Computed values

At the r²SCAN+rVV10 level, Na2TeI6 [P-31m] (remark: doubtful) shows a mean electron effective mass of 0.72 m_e.
According to HSE06 hybrid DFT, delafossite AgInO2 [R-3m] (+2.4% uniaxial strain along [1-100]) has a lowest optical phonon at the zone centre (negative if imaginary) of 82.27 cm⁻¹.
According to r2SCAN meta-GGA, Cs2NiPdCoS4 [C2/m] has a volume of 25.4 Å³/atom.
According to DD-r²SCANH, Hf2SnS4Se2 [Cm] has a computed band gap of 1.43 eV.
At the DFT (PBEsol) level, Rb2ScCl5 [P4/mmm] (remark: doubtful) shows a hole mass (harmonic mean over directions) of 1.499 m_e.
At the MS0 level, RbH2PO3S [Cm] shows a formation energy of -1.62 eV/atom.
At the HSE06 hybrid DFT level, MnRh2Al3 [P4/mmm] ((110) biaxial strain, ε = +3%) (remark: doubtful: the cells may be in different spin or electronic states, so their differences needn't come from the stated change) shows a net magnetic moment of 0.57 μB/atom.
At the r2SCAN meta-GGA level, Zr2PtPdSi2 [P-6m2] (remark: doubtful: it relaxed to a cell whose proportions differ from the given one's by over 8%) shows a resistivity times mean free path, ρλ (in the basal plane) of 17.39 10⁻¹⁶ Ω m², a resistivity times mean free path, ρλ (along c) of 9.062 10⁻¹⁶ Ω m², a Poisson's ratio (Hill average) of 0.325, a longitudinal speed of sound in a polycrystal of 5.269 km/s, a transverse speed of sound in a polycrystal of 2.686 km/s and an elastic Debye temperature of 345.7 K.